Computed values

InGaZnO4 (IGZO) [P2/m, #10], nearest-neighbor F(i)–Mg(Zn) pair, Ga and Zn ordered in rows, charge 0, spin 1/2, about C1 symmetry, nucleus: Mg with 1 F at 1.88 Å and 5 O at 1.96 to 2.18 Å, part of the defect, 2.18 Å from the atom with the most spin
functional: HSE
remark: a lower, rearranged state exists
²⁵Mg NQCC: -10.9 MHz
asymmetry of the EFG tensor: 0.72
net spin within the atom's Voronoi cell: 0.002 electrons

4H-silicon carbide [P6_3mc, #186], Mg(Si) defect, 4H polytype, charge 0, spin 1, on the quasi-cubic site of Si, about Cs symmetry, nucleus: Mg with 4 C at 2.06 to 2.15 Å, part of the defect, 2.15 Å from the atom with the most spin
functional: PBEsol on HSE06 geometries
²⁵Mg NQCC: -10.3 MHz
net spin within the atom's Voronoi cell: 0.083 electrons

MgO [Fm-3m], vacancy of O next to a vacancy of O, charge +1, spin 1/2, about D2h symmetry, nucleus: Mg with 4 O at 2.05 to 2.11 Å, 3.03 Å from the atom with the most spin, mean of 2 alike
functional: DD-PBE0 on HSE06 geometries
²⁵Mg NQCC: 4.64 MHz
net spin within the atom's Voronoi cell: 0.051 electrons

wurtzite gallium(III) nitride [P6_3mc, #186], Mg(Ga) defect, charge 0, spin 1/2, about C1 symmetry, nucleus: Mg with 4 N at 2.03 to 2.05 Å, part of the defect, 2.05 Å from the atom with the most spin
functional: HSE
remark: may not be the lowest state of this charge; the cell is far too small for this state
²⁵Mg NQCC: -1.28 MHz
asymmetry of the EFG tensor: 0.23
net spin within the atom's Voronoi cell: 0.000 electrons
net s-electron spin within the atom's projector augmented-wave sphere: -0.001 electrons
integrated d spin density inside the atomic PAW sphere: 0.001 electrons

bixbyite indium(III) oxide [Ia-3, #206], nearest-neighbor V(In)–Mg(In) pair, charge 0, spin 1, on the In site with 6 O at a mean 2.18 Å and the In site with 6 O at a mean 2.19 Å, about C1 symmetry, nucleus: Mg with 5 O at 2.00 to 2.16 Å, part of the defect, 2.84 Å from the atom with the most spin
functional: DD-PBE0 on HSE06 geometries
²⁵Mg NQCC: 9.19 MHz
net spin within the atom's Voronoi cell: 0.002 electrons

baddeleyite (zirconium dioxide), Mg(Zr) defect, charge -1, spin 1/2, about C1 symmetry, nucleus: Mg with 6 O at 2.02 to 2.23 Å, part of the defect, 2.18 Å from the atom with the most spin
functional: DD-PBE0 on HSE06 geometries
remark: this charge is never the stable one
²⁵Mg NQCC: 4.94 MHz
net spin within the atom's Voronoi cell: -0.004 electrons

α-quartz SiO2 [P3221], C on O's site next to Mg on Si's site, charge 0, spin 1, about C1 symmetry, nucleus: Mg with 4 O at 1.84 to 2.21 Å, part of the defect, 2.84 Å from the atom with the most spin
functional: PBEsol on HSE06 geometries
remark: the ground state is unsure
²⁵Mg NQCC: -21.3 MHz
net spin within the atom's Voronoi cell: 0.010 electrons

alpha-Al2O3 [R-3c], Mg on Al's site next to a vacancy of Al, charge -1, spin 1/2, about C1 symmetry, nucleus: Mg with 5 O at 1.90 to 2.07 Å, part of the defect, 3.74 Å from the atom with the most spin
functional: HSE
remark: the ground state is unsure
²⁵Mg NQCC: 10.3 MHz
asymmetry of the EFG tensor: 0.16
net spin within the atom's Voronoi cell: 0.000 electrons

monoclinic HfO2 [P21/c], Mg on Hf's site next to interstitial H, charge 0, spin 1/2, about C1 symmetry, nucleus: Mg with 6 O at 2.04 to 2.31 Å and 1 H at 2.09 Å, part of the defect, 2.56 Å from the atom with the most spin
functional: PBEsol on HSE06 geometries
remark: this charge is never the stable one
²⁵Mg NQCC: -4.36 MHz
net spin within the atom's Voronoi cell: 0.002 electrons

beta-gallium(III) oxide, nearest-neighbor H(i)–Mg(Ga) pair, charge +1, spin 1/2, on the Ga site with 6 O at a mean 2.00 Å, about C1 symmetry, nucleus: Mg with 6 O at 1.97 to 2.18 Å, part of the defect, 2.13 Å from the atom with the most spin
functional: PBEsol on HSE06 geometries
²⁵Mg NQCC: -8.16 MHz
net spin within the atom's Voronoi cell: -0.003 electrons

HfZrO4 (HZO) [Pc, #7], Mg(Hf) defect, polar orthorhombic phase, Hf and Zr in alternate (001) planes, charge -1, spin 1/2, about C1 symmetry, nucleus: Mg with 6 O at 2.10 to 2.21 Å, part of the defect, 2.11 Å from the atom with the most spin
functional: PBEsol on HSE06 geometries
²⁵Mg NQCC: 4.87 MHz
net spin within the atom's Voronoi cell: -0.004 electrons